{"formula": "PdPt3Ga2", "sg": "Pmc21", "xc": "r2SCAN meta-GGA", "volume-specific absorption cross-section σ_abs/V of a small sphere in H₂O (400–700 nm) [μm²/μm³]": 17, "volume-specific absorption cross-section σ_abs/V of a small sphere in H₂O (700–1350 nm) [μm²/μm³]": 4.2}